[RPBE] trigonal Ni2Al3 (No. 164), interstitial nitrogen atom (N_i) (remark: not checked against measurements): formation energy relative to the most stable N site in the extreme Ni-rich limit, where a native defect has zero formation energy = 0.00 eV, formation energy relative to the most stable N site in the extreme Al-rich limit, where a native defect has zero formation energy = 0.83 eV, ΔE_f relative to the most stable N site (midpoint chemical potentials) = 0.38 eV
[r2SCAN+rVV10] freestanding HfO2 membrane with (110) faces and 8 cation layers, derived from the polar oIII polymorph (Pca2_1), polar c axis, 1 O replaced with Cl (2 Cl per O) on each face of a 36 Å² surface cell (remark: the same calculation in HSE06 missed its lab check; the k-mesh can miss a band edge): E_vac − E_VBM(bulk) averaged over both surfaces = 8.89 eV
[r2SCAN ΔSCF on r2SCAN+rVV10 geometries] hydroxylated α-cristobalite SiO2(101) (single silanols, 4.9 OH/nm²), C atom (in C8H21HfO4; bonded to 2 H, O and C; C-O 1.45 Å, C-C 1.51 Å) of reacted Hf(OEt)4 (turned into C8H21HfO4 (with H from the slab, on O)), θ = 0.61 nm⁻² (remark: not checked against measurements; other products may be lower): core-level C 1s binding-energy shift (relative to C bonded to 2 H, O and C in gaseous Hf(OEt)4) = 0.21 eV, initial-state part of the C 1s shift (relative to C bonded to 2 H, O and C in gaseous Hf(OEt)4) = 0.76 eV, final-state (screening) part of the C 1s shift (relative to C bonded to 2 H, O and C in gaseous Hf(OEt)4) = -0.55 eV
[rev-vdW-DF2//r2SCAN+rVV10] amorphous Al2O3 film surface with an areal OH density of 7.2/nm², bis(tert-butylimido)bis(dimethylamido)molybdenum adsorbed on a full inhibitor layer of butylphosphonic acid (bound by BuPO3H2 + OH* → PC4H10O3* + H2O; 5.4 per nm²), less one molecule per cell,, surface cell area 1.11 nm² (remark: not checked against measurements; crowded by its periodic images; one patch of a glass that a learned potential made; the reference layer relaxed to a lower form; the slab has a lower form): molecular adsorption energy, E(surface + molecule) − E(surface) − E(molecule) = -0.78 eV